First-principles data

crystal & space group & system & functional & remark & result \\
\hline
SrCoRuGe2 & I-4m2 & (100) surface, 4.1 Å film & DFT (PBEsol) & doubtful: this method may have relaxed the cell to another structure than the given one & magnetization M 0.27 μ_B/atom \\
Hf5AlPb2 & I4/mcm & (101) surface, 9.8 Å film & DFT (PBEsol) & - & γ_surf 1.71 J/m^2 \\
Al2Cu4GaInS8 & Amm2 & - & SCAN & - & electron band mass 0.22 m₀ \\
tin telluride (Sn3Te) & P4/mmm & (110) surface, 9.2 Å film & r2SCAN meta-GGA & doubtful & density of states within about 0.2 eV of the Fermi energy 0.488 states/eV per atom \\
cesium aluminum hydride (Cs2AlH5) & P4/mmm & - & HSE06+BSE & - & ground-state direct-exciton binding energy 0.914 eV; n(589 nm) with excitonic effects 2.020 \\
Hf2SnSe6 & C2/m & neutral Se interstitial, 27-atom cell, from the pure elements & HSE06+D3(BJ) & doubtful: it includes the strain energy of another functional's geometry & formation enthalpy 1.58 eV \\
intermetallic ZrCuGa & F-43m & (110) surface, 10.5 Å film & r2SCAN+rVV10 & - & density of states within about 0.2 eV of the Fermi energy 0.492 states/eV per atom \\
H2LiNaSe2 & Pnn2 & - & DFT (PBEsol) & - & mean Na–neighbor distance (4 nearest neighbors) 2.780 Å \\
intermetallic RuPt2CuAl2 & P-4m2 & V_{Ru}^{0} defect, 24-atom cell & r2SCAN meta-GGA & - & average displacement of first-nearest-neighbor atoms away from the defect site 0.052 Å; maximum atomic displacement in the host lattice 0.073 Å \\
sodium lithium antimonide (NaLi2Sb) & Fm-3m & (110) surface, 12.0 Å film & MS0 & doubtful: it includes the strain energy of another functional's geometry & γ_surf 0.53 J/m^2 \\
tantalum vanadium carbide (Ta3V2C5) & I4/mmm & (110) surface, 8.7 Å film & DFT (PBEsol) & - & density of states within about 0.2 eV of the Fermi energy 0.541 states/eV per atom \\
intermetallic V4Mo5 & C2/m & - & r2SCAN meta-GGA & - & atomic volume 14.5 Å³/atom \\